Computed values

When a surface Hf atom (bonded to 4 O and 2 F, and to Cl of the adsorbate; 1.1 Å below the adsorbate-free surface's top heavy atom) beside intact adsorbed TiCl4 on fluorinated m-HfO2(001) with 7.6 bridging F/nm² (adsorbate coverage of 0.95 per nm²) is calculated with r2SCAN+rVV10 (remark: one of several forms of this termination; the surface is metastable, as it has a lower form), the shortest Hf-O bond distance is 2.01 Å, the max. Hf-O bond distance is 2.24 Å, the shortest Hf-F bond distance is 2.08 Å, the max. Hf-F bond distance is 2.12 Å and the distance from surface Hf to the bonded Cl atom of the adsorbate is 2.60 Å.
We ran harmonic transition-state theory on r2SCAN+rVV10//rev-vdW-DF2 on O* + HCl* → OH* + Cl* on PtSi(011) (Si termination, cell axes b < a < c) (remark: the same calculation in rev-vdW-DF2 missed its lab check on barriers; the surface itself rearranges) and found that its 200 °C forward rate constant per site at unit coverages, log10(k/s⁻¹) is 8.7, its 300 °C forward rate constant per site at unit coverages, log10(k/s⁻¹) is 9.3, its 400 °C forward rate constant per site at unit coverages, log10(k/s⁻¹) is 9.6 and its log10 of the reverse rate coefficient in s⁻¹ per surface site at 300 °C, for unit coverages of the reacting species is -12.8.
When the insertion SnCl2(g) + GeH2(g) → Sn(GeH2Cl)Cl(g) is calculated with collision theory for hard spheres 5 Å across (remark: not checked against measurements; no saddle was found, and the real rate may be far lower; may be far slower at low pressure), the decadic logarithm of an upper limit on the reaction rate constant in cm³ per molecule per second at 100 °C in the high-pressure limit is -9.5, the decadic logarithm of an upper limit on the reaction rate constant in cm³ per molecule per second at 200 °C in the high-pressure limit is -9.5, the decadic logarithm of an upper limit on the reaction rate constant in cm³ per molecule per second at 300 °C in the high-pressure limit is -9.4 and the decadic logarithm of an upper limit on the reaction rate constant in cm³ per molecule per second at 400 °C in the high-pressure limit is -9.4.
We ran HSE06 on r2SCAN geometries on a Zn atom (bonded to 4 O; 2.95 Å from the defect) at interstitial H (charge -1; as H on metal; nearest metals Zn at 1.6 Å, Ga at 2.6 Å, Zn at 2.7 Å, Zn at 3.0 Å and Ga at 3.0 Å) in amorphous gallium-zinc oxide (1:5 Ga:Zn) (remark: such values missed their lab check; a learned potential made the glass; usually not the lowest form at this charge; includes a lasting rearrangement of the glass) and found that its C_Q(⁶⁷Zn) is -18.1 MHz.